r2SCAN gives Sc5CP2 (Pbam) a Sc 3d PDOS at EF (states/eV/Sc atom) of 0.77, a C 2p PDOS at EF (states/eV/C atom) of 0.092 and a P 3p PDOS at EF (states/eV/P atom) of 0.044.
r²SCAN+rVV10 predicts that PdAsSe4 (P2/m) has a density of states at the Fermi level of 0.43 per eV per atom.